When tetragonal BaPt$_{4}$Ga$_{2}$ (P4$_{2}$/mnm) is calculated with r2SCAN meta-GGA, the states at the Fermi level is 0.47 per eV per atom.
When hexagonal Zr$_{3}$Ti$_{2}$Ir$_{3}$ (P6$_{3}$/mcm) is calculated with r2SCAN meta-GGA, the states at the Fermi level is 0.82 per eV per atom.
We ran r2SCAN meta-GGA on orthorhombic SrZn$_{2}$Al$_{5}$ (Immm) and found that its states at the Fermi level is 0.24 per eV per atom.
When Ba2Pt6ZnSi (R-3m) is calculated with r2SCAN meta-GGA, the states at the Fermi level is 0.20 per eV per atom.
We ran r2SCAN meta-GGA on monoclinic Na$_{5}$CeO$_{5}$ (C2/m) and found that its states at the Fermi level is 0.50 per eV per atom.
When WNi6Al (P4/mmm) is calculated with r2SCAN meta-GGA, the states at the Fermi level is 0.78 per eV per atom.
When rhombohedral Ca$_{3}$Pd$_{4}$ (R$\bar{3}$) is calculated with r2SCAN meta-GGA, the states at the Fermi level is 0.41 per eV per atom.
When hexagonal Zr$_{6}$PdSn$_{2}$ (P$\bar{6}$2m) is calculated with r2SCAN meta-GGA, the states at the Fermi level is 0.77 per eV per atom.
We ran r2SCAN meta-GGA on hexagonal ScPdIn (P$\bar{6}$2m) and found that its states at the Fermi level is 0.71 per eV per atom.
We ran r2SCAN meta-GGA on tetragonal Y$_{2}$RuPt (P4/mmm) and found that its states at the Fermi level is 0.25 per eV per atom.
We ran r2SCAN meta-GGA on tetragonal Zr$_{5}$Ni$_{2}$Sb (I4/mcm) and found that its states at the Fermi level is 0.87 per eV per atom.
We ran r2SCAN meta-GGA on tetragonal YAu$_{2}$Zn$_{9}$ (I4$_{1}$/amd) and found that its states at the Fermi level is 0.23 per eV per atom.
We ran r2SCAN meta-GGA on Ac3NpN4 (Pmn21) and found that its states at the Fermi level is 0.13 per eV per atom.
We ran r2SCAN meta-GGA on monoclinic Pu$_{3}$Au$_{4}$Al$_{2}$ (C2/m) and found that its states at the Fermi level is 0.83 per eV per atom.
When monoclinic Y$_{2}$Cr$_{4}$Zn$_{3}$C$_{3}$ (C2/c) is calculated with r2SCAN meta-GGA, the states at the Fermi level is 0.38 per eV per atom.
We ran r2SCAN meta-GGA on monoclinic FeCo$_{2}$ZnC (C2/m) and found that its states at the Fermi level is 0.33 per eV per atom.